DFT results

formula & symmetry & case & method & remark & result \\
\hline
reaction [CH3][N]1[SiH]2[N]([CH3])[C]12[CH3]* → cyclo[C(CH3)(NCH3)N(CH3)SiH]* on Ni/Si-terminated NiSi(010) (axes b < a < c) & - & - & r2SCAN+rVV10//rev-vdW-DF2 & not checked against measurements; a pose with a barely broken bond is lower & ΔE of reaction with adsorbates at infinite separation 0.40 eV \\
α-quartz SiO2(0001) with 9.7 geminal silanols per nm² & - & ordered monolayer of the aminosilane C10H16F9NSi (O-H* + R-SiMe2(NMe2) → O-SiMe2R* + HNMe2, R = 1H,1H,2H,2H-perfluorohexyl), 1.95 molecules per nm², 2 per cell & optB88-vdW on rev-vdW-DF2 geometries & this kind of calculation missed its lab check; such changes were mostly too negative & ΔWF upon coating (vacuum-level offset, band bending not included) -0.05 eV \\
amorphous indium gallium oxide with an atomic In:Ga ratio of 1:5 & - & Ga atom (bonded to 5 O; 2.58 Å from the defect) at interstitial H (charge -1; as a hydroxyl; nearest metals Ga at 2.6 Å, Ga at 2.6 Å, Ga at 2.7 Å, Ga at 2.8 Å and Ga at 3.0 Å) & HSE06 on r2SCAN geometries & such values missed their lab check; a learned potential made the glass; metals trap two of the electrons, and in HSE06 such forms are almost never as stable as charge +1; includes a lasting rearrangement of the glass & C_Q (e²qQ/h) of ⁷¹Ga 16.3 MHz \\
Al$_{0.67}$Sc$_{0.33}$N in the zinc blende structure with P on 2.08% of anion sites & - & cell and ions relaxed to zero stress, single Al$_{32}$Sc$_{16}$PN$_{47}$ SQS cell & r2SCAN+rVV10 & - & average Bader charge per Al atom 2.48 e; average Bader charge per Sc atom 1.87 e; average Bader charge per N atom -2.27 e; average Bader charge per P atom -2.34 e \\
wurtzite AlN & P63mc & Hf on Al's site next to Li on Al's site, charge 0, spin 1/2, about C1 symmetry, nucleus: Al with 4 N at 1.87 to 1.89 Å, 1.89 Å from the atom with the most spin, the lower in isotropic coupling's size of 2 such & HSE06 & - & net spin within the atom's Voronoi cell -0.001 electrons; s-orbital spin population in the atom's PAW sphere -0.003 electrons; local p-channel spin population (PAW-sphere projection) -0.005 electrons; integrated d spin density inside the atomic PAW sphere 0.004 electrons \\
amorphous indium zinc oxide with an atomic In:Zn ratio of 1:2 & - & Zn atom (bonded to 4 O; 3.24 Å from the defect) at an O vacancy (charge +2; the missing O was bonded to 2 In and 2 Zn; nearest metals In at 2.4 Å, Zn at 2.5 Å, Zn at 2.7 Å, In at 2.8 Å and Zn at 2.9 Å) & LAK on r2SCAN geometries & such values missed their lab check; a learned potential made the glass; includes a lasting rearrangement of the glass & zinc-67 quadrupolar coupling C_Q 27.3 MHz \\
abstraction reaction Ga(C$_2$H$_5$)$_3$ + CF$_3$ → Ga(CH$_3$CH)(C$_2$H$_5$)$_2$ + CHF$_3$ in the gas phase & - & - & PBE0-D3(BJ)//ωB97X-D3(BJ) & the same calculation in ωB97M-V missed its lab check on activation energies & Δ‡H at 298 K (doublet PES, referenced to separated reactants) 8.8 kJ mol⁻¹ \\
amorphous phase of GeS$_2$ & - & reaction S-S + HBr → S-Br + H-S of one molecule with one S-S bond, at one 2.06 Å bond picked for a low product, with the attacked S bonded to 1 S and 1 Ge, and the leaving S to 1 S and 1 Ge at an angle of 114° to the bond & rev-vdW-DF2 on r2SCAN+rVV10 geometries & not checked against measurements; a learned potential made the glass & pre-reactive complex energy relative to the separated reactants (free molecule and empty glass) -0.52 eV \\
the gas-phase addition Mo((CH3)3CN)2(N(CH3)2)2 + SiH4 → MoH(SiH3NC(CH3)3)((CH3)3CN)(N(CH3)2)2 & - & - & ωB97X-D3(BJ) & - & activation entropy ΔS‡ at 298 K and 1 bar for the singlet pathway from isolated reactants -197.7 J/(mol K); ZPVE term in the enthalpy barrier for the singlet channel with respect to infinitely separated reactants 16.2 kJ mol⁻¹ \\
gaseous NiH(iPr-amd)⁺ & - & quartet, cation of: (N,N'-diisopropylacetamidinato)hydridonickel & ωB97M-V//ωB97X-D3(BJ) & the doublet is spin-contaminated, so the true gap may differ much; a ground state's spin is unsure & doublet–quartet electronic energy gap (E$_D$ − E$_Q$) 0.14 eV \\
the aqueous cleavage of the Si-C bond of SiF3-CH=CH2 (a cluster model of a low-k film, as made or after a plasma) by HF & - & 3 further explicit waters, etchant at 1 mol/L, associative path & ωB97M-V/SMD//B3LYP-D4 & this method missed its lab check; the change with temperature is unreliable & activation free energy at 80 °C (largest rise from the reactants or any earlier minimum) 116.3 kJ mol⁻¹; log10 of the Eyring rate constant per bond (s⁻¹) at 80 °C and 1 M etchant -4.3 \\
hafnium metal & No. 194 & Cu substituting for Hf at the I2 intrinsic stacking fault on (0001) & r2SCAN & - & nearest-neighbour distance of Cu at the site closest to the fault plane 3.093 Å; nearest-neighbor distance of Cu far from the fault 3.064 Å; defect relaxation volume away from the fault, in the bulk-like region -10.5 Å³ \\
bond cleavage in NH$_3$* to yield NH$_2$* and H* on Ru(10$\bar{1}$5) with an acetylacetonate adlayer of 1.8 ligands nm⁻² & - & 1.69 nm² cell, acac: acetylacetonate & rev-vdW-DF2 & this method missed its lab check on clean surfaces' barriers; any barrier to entering the layer is left out & transition-state energy referenced to the vapour-phase reactant -0.53 eV \\
low-density amorphous InGaZnO$_4$ (5.53 g/cm³) & - & O atom (of a hydroxyl; neighbours In at 2.06 Å (which has 5 O), In at 2.10 Å (6 O); H at 0.988 Å; 0.99 Å from the defect) at interstitial H (charge +1; as a hydroxyl; nearest metals In at 2.6 Å, In at 2.6 Å, Ga at 2.8 Å, Zn at 3.1 Å and In at 3.1 Å), 1 eV line broadening, absolute energy scale set by the measured peak of ZnO & LAK with a full core hole on r2SCAN geometries & not checked against measurements; a learned potential made the glass; includes a lasting rearrangement of the glass & maximum cross-section σ$_{max}$ of the 1st of 5 O K-edge absorption peaks 0.79 Mb; σ$_{peak}$ (O K-edge, 2nd of 5 peaks) 1.10 Mb; σ$_{peak}$ (O K-edge XAS, peak 3 of 5) 1.06 Mb; peak absorption cross section σ$_{peak}$ at the oxygen K edge (4th peak out of 5) 0.45 Mb; peak absorption cross section σ$_{peak}$ at the oxygen K edge (5th peak out of 5) 0.39 Mb \\
SiHCl$_2$ adsorbate on Si-terminated NbSi$_2$(10$\bar{1}$2) bearing 16.3 F atoms nm⁻² & - & 1.53 nm² of surface per periodic cell & RPBE//rev-vdW-DF2 & the same calculation in rev-vdW-DF2 missed its lab check on clean surfaces; the surface itself rearranges; the layer rearranges into a higher form than its reference, and a lower one may exist; an adsorbed state may be short-lived; the layer has a lower arrangement that the search missed; may include a further rebuilding of the surface & formation energy relative to HCl(g), SiH$_4$(g) and H$_2$(g) 0.33 eV; adsorption energy relative to that on the clean surface (positive = destabilized) 1.88 eV \\
amorphous In-Ga oxide (In:Ga = 1:1) & - & O atom (bonded to 2 In and 2 Ga; 3.05 Å from the defect) at an O vacancy (charge 0; the missing O was bonded to 3 Ga; nearest metals Ga at 1.5 Å, Ga at 1.6 Å, Ga at 2.4 Å, In at 3.4 Å and Ga at 3.4 Å) & HSE06 on r2SCAN geometries & such values missed their lab check; a learned potential made the glass & electric quadrupole coupling constant C_Q of the O-17 nucleus 3.06 MHz \\